First-principles data

gas-phase dissociative electron attachment e⁻ + ZrCl3(Me-amd) → ZrCl2(Me-amd)⁻ + Cl, Me-amd: N,N'-dimethylacetamidinato by r2SCAN-D4//ωB97X-D3(BJ) (remark: not checked against measurements; a ground state's spin is unsure) -> thermochemical threshold at 0 K 4.27 eV
gas-phase ion-pair formation e⁻ + Ru(EtCp)(CO)2 → Ru(EtCp)(CO)⁻ + CO⁺ + e⁻ by r2SCAN-D4//ωB97X-D3(BJ) (remark: not checked against measurements) -> thermochemical threshold at 0 K 15.12 eV
gas-phase dissociative electron attachment e⁻ + Ta(NtBu)H2 → TaH2⁻ + NtBu by ωB97M-V//ωB97X-D3(BJ) (remark: not checked against measurements; a ground state's spin is unsure) -> thermochemical threshold at 0 K 5.39 eV
gas-phase dissociative ionization e⁻ + SiCpCl → SiCp⁺ + Cl + 2 e⁻ by ωB97M-V//ωB97X-D3(BJ) (remark: not checked against measurements) -> thermochemical threshold at 0 K 9.39 eV
gas-phase dissociative ionization e⁻ + SiF(OMe)3 → Si(OMe)3 + F⁺ + 2 e⁻ by PBE0-D3(BJ)//ωB97X-D3(BJ) (remark: not checked against measurements) -> thermochemical threshold at 0 K 24.22 eV
reaction Ru(CO)<sub>5</sub>(g) + e⁻ → Ru(CO)<sub>4</sub>⁻(g) + CO⁺(g) + e⁻ by B2GP-PLYP-D3(BJ)//ωB97X-D3(BJ) (remark: not checked against measurements) -> thermochemical threshold at 0 K 13.49 eV
gas-phase dissociative electron attachment e⁻ + BMe2(OH2) → BMe(OH2) + CH3⁻ by PBE0-D3(BJ)//ωB97X-D3(BJ) (remark: not checked against measurements; a ligand is only loosely held, with no true bond) -> thermochemical threshold at 0 K 3.52 eV
gas-phase dissociative electron attachment e⁻ + Al(vinyl)Cl → Al(vinyl) + Cl⁻ by CCSD(T)//ωB97X-D3(BJ) (remark: not checked against measurements) -> thermochemical threshold at 0 K -0.01 eV
the gas-phase ion-pair formation e⁻ + (CH2SiH2)3 → C3H11Si3⁺ (SMILES [CH]1[SiH2]C[SiH2]C[SiH2]1) (rearranged) + H⁻ + e⁻, parent molecule: 1,3,5-trisilacyclohexane by B2GP-PLYP-D3(BJ)//ωB97X-D3(BJ) (remark: not checked against measurements) -> thermochemical threshold at 0 K 9.47 eV
formation of a rearranged CF<sub>3</sub>CH<sub>2</sub>⁺ ion via e⁻ + OCH<sub>2</sub>CF<sub>3</sub> → CF<sub>3</sub>CH<sub>2</sub>⁺ + O + 2e⁻ in the gas phase, parent molecule: 2,2,2-trifluoroethoxyl radical by B2GP-PLYP-D3(BJ)//ωB97X-D3(BJ) (remark: not checked against measurements) -> thermochemical threshold at 0 K 12.74 eV
the gas-phase dissociative electron attachment e⁻ + ReO3(OH) → ReO2(OH) + O⁻ by r2SCAN-D4//ωB97X-D3(BJ) (remark: not checked against measurements) -> thermochemical threshold at 0 K 4.87 eV
reaction InCl<sub>3</sub>(NH<sub>3</sub>)(g) + e⁻ → InCl<sub>3</sub>⁻(g) + NH<sub>3</sub>⁺(g) + e⁻ by r2SCAN-D4//ωB97X-D3(BJ) (remark: not checked against measurements) -> thermochemical threshold at 0 K 8.64 eV